Simulation summary

[r2SCAN meta-GGA] Pb₂Cd₂SnSe₅ in R3m, R3m ordering, 12% unlike pairs: energy relative to the R3̄m ordering with 0% unlike pairs = -1.957 meV atom⁻¹